With r2SCAN+U ΔSCF, scaled to measurement, we obtain for BaCl6Th (#174) an est. first 4f-to-5d transition energy of Ce(III) in absorption of 4.17 eV. With r²SCAN, we obtain for Ca2La2MgTi3O12 (P1) a mass per unit volume of 5.08 g/cc, a decomposition energy ΔEd (compound minus competing phases) of 14 meV/atom and a cohesive energy of 6.59 eV/atom.